First-principles data

r²SCAN+rVV10 gives amorphous Si₆₇C₃₃ (2.376 g/cm3) (remark: a learned potential made the glass) a harmonic lattice specific heat CV at 500 K of 0.938 J g⁻¹ K⁻¹ and a harmonic lattice specific heat CV at 600 K of 0.981 J g⁻¹ K⁻¹.

r²SCAN+rVV10 predicts that amorphous 43.4ZnO-42.3SnO₂-14.3In₂O₃ (mol%) (remark: a learned potential made the glass) has a harmonic lattice specific heat CV at 500 K of 0.464 J g⁻¹ K⁻¹ and a harmonic lattice specific heat CV at 600 K of 0.478 J g⁻¹ K⁻¹.